Within LAK on r²SCAN geometries, Zn2SnO4 (P4122) doped with 3.1×10^21 cm^-3 Ti on Zn sites (12.5% substitution) (neutral dopant in a periodic supercell, site coordinated by 6 O, undoped r2SCAN lattice parameters, without SOC) (remark: not checked against measurements; dopant states pin the Fermi level, so the carrier count is an estimate; the valence band edge is ill-defined) is found to have a mean energy of the lowest majority-spin Ti d level in the conduction band (above the valence band edge) of 2.96 eV, a bottom of the lowest majority-spin Ti d level in the conduction band (above the valence band edge) of 2.75 eV, a top of the lowest majority-spin Ti d level in the conduction band (above the valence band edge) of 3.13 eV, a filling of the lowest majority-spin Ti d level in the conduction band of 100 % and a share on Ti of the lowest majority-spin Ti d level in the conduction band of 85 %.